Calculated properties

MgMnW2O8 [P2, #3], superlattice with a 1 + 1 repeat by r²SCAN (remark: not the ground state) → electron effective mass 1.90 m_e
BaHgO2 [R-3m, #166] by r²SCAN → formation energy -1.79 eV/atom